Compound  Space group  Case  Functional  Remark  Result
In-doped anatase TiO₂ with 1 In on the Ti sublattice and 1 H at interstitial sites per 16 f.u.  -  most stable configuration found, fully relaxed, Pm symmetry, ideal anatase axes, a ≤ b  r2SCAN+rVV10  not checked against measurements  lattice constant a 3.780 Å; lattice constant b 3.814 Å; lattice constant c 9.623 Å; volume per formula unit 34.68 Å³; largest deviation of a cell angle from 90° 0.1 degrees
gaseous C4H2  -  name: butadiyne  binary-encounter-Bethe (BEB) theory on G0W0 levels//ωB97X-D3(BJ)  not checked against measurements  total electron-impact ionization cross section at 12 eV 0.425 Å²; total electron-impact ionization cross section at 15 eV 1.46 Å²; total electron-impact ionization cross section at 20 eV 3.18 Å²; total electron-impact ionization cross section at 30 eV 5.78 Å²; total electron-impact ionization cross section at 50 eV 7.89 Å²; total electron-impact ionization cross section at 70 eV 8.30 Å²
AlN  P6₃mc, no. 186  ordered C-for-Al substitution (1 per 8 Al sites), Al₇CN₈ ordered on the wurtzite lattice, uncharged cell, space group Cm (No. 8)  RPBE  -  mean lattice constant a (of the host's cell) 3.147 Å; mean lattice constant b (of the host's cell) 3.089 Å; mean lattice constant c (of the host's cell) 4.942 Å; mean cell angle β (of the host's cell) 87.79 degrees; mean cell angle γ (of the host's cell) 119.39 degrees
α-quartz GeO₂  P3₁21, no. 152  Cd-for-Ge substitution  HSE06 hybrid DFT  -  distance from the Cd atom to its nearest neighbour, O (charge +1) 2.01 Å; displacement of the Cd atom from the lattice site (charge +1) 1.57 Å; distance from the Cd atom to its nearest neighbour, O (charge 0) 1.99 Å; displacement of the Cd atom from the lattice site (charge 0) 1.40 Å; distance from the Cd atom to its nearest neighbour, O (charge -1) 2.06 Å; displacement of the Cd atom from the lattice site (charge -1) 0.53 Å
ordered Hf₀.₅Zr₀.₅O₂  Pc, no. 7  Y–La complex (Y_Zr–La_Hf), polar orthorhombic phase, Hf and Zr in alternate (001) planes, charge 0, atom: Y with 7 O at 2.19 to 2.35 Å, part of the defect  HSE06 ΔSCF on r2SCAN geometries  such values missed their lab check, which had only other elements  core-level Y 3d binding-energy shift (relative to Y on Hf's site at charge -1) 0.28 eV
clean amorphous HfO₂ after replacing O with 2 Cl at 0.8 nm⁻²  -  recoil ejection of Cl from the surface, outward normal impulse on the chlorine atom, bound to the surface via 2 hafnium neighbors and recessed 0.44 Å from the highest atom, 1.19 nm² simulation cell at 0 K  r2SCAN molecular dynamics  not checked against measurements; a learned potential made the glass  outward kinetic energy left to the Cl once it has escaped (estimated after a recoil of 8.377 eV) 1.54 eV
Hf  P6₃/mmc, no. 194  Ag diffusion by exchange with a vacancy, on the Hf sublattice, in a pair with one Hf vacancy  optB86b-vdW on r2SCAN geometries  the same calculation in r2SCAN missed its lab check on differences between solutes  activation energy of diffusion with equilibrium vacancies 3.12 eV; activation energy of diffusion at a fixed vacancy concentration 0.79 eV
AlCl₃* → AlCl₂* + Cl* on NiAl(110) (Al/Ni-terminated) with 2.4 nm⁻² of preadsorbed acetylacetonate  -  1.64 nm² cell, acac: acetylacetonate  RPBE//rev-vdW-DF2  the saddle has no imaginary mode on a rigid slab; the clean surface's cell may differ in width  energy of the transition state less that on the clean surface, both relative to the gas 0.60 eV
2H-MoS2  P63/mmc  Ti on Mo's site next to a vacancy of S, 2H polytype, at the measured lattice, charge -2, atom: S with 1 Ti at 2.37 Å and 2 Mo at 2.37 Å, 2.4 Å from the defect  r2SCAN ΔSCF  such values missed their lab check, which had only other elements  core-level S 2p binding-energy shift (relative to the perfect crystal) -1.35 eV; initial-state part of the S 2p shift (relative to the perfect crystal) -1.41 eV; final-state (screening) part of the S 2p shift (relative to the perfect crystal) 0.06 eV
transition state of the gas-phase protolysis YCp3 + CH3OH → Y(CH3O)Cp2 + CpH  -  on the singlet potential energy surface  ωB97X-D3(BJ)  -  magnitude of the imaginary frequency 1109 cm-1; total Hirshfeld charge on the first reactant's atoms 0.09 e
a-GaZnO (Ga:Zn = 5:1)  -  O atom (neighbours Ga at 1.84 Å (which has 4 O), Ga at 1.91 Å (5 O), Ga at 1.98 Å (5 O)), quenched structure 5, no defects, broadening of 1 eV, energy axis shifted so the ZnO peak matches experiment  r2SCAN with a full core hole  not checked against measurements; a learned potential made the glass  peak cross-section of the O K-edge absorption (1st of 3 peaks) 1.59 Mb; peak cross-section of the O K-edge absorption (2nd of 3 peaks) 0.57 Mb; peak cross-section of the O K-edge absorption (3rd of 3 peaks) 0.54 Mb
amorphous InGaZnO_x (In/Ga/Zn molar ratio 1/1/2)  -  O atom (bonded to 1 In, 1 Ga and 2 Zn; 3.30 Å from the defect) at an O vacancy (charge 0; the missing O was bonded to 1 Ga and 3 Zn; nearest metals Ga at 1.4 Å, Zn at 1.7 Å, Zn at 1.7 Å, Zn at 2.3 Å and Zn at 3.3 Å)  r2SCAN meta-GGA  such values missed their lab check; a learned potential made the glass  quadrupole coupling C_Q of ¹⁷O 2.92 MHz; field-gradient asymmetry η 0.68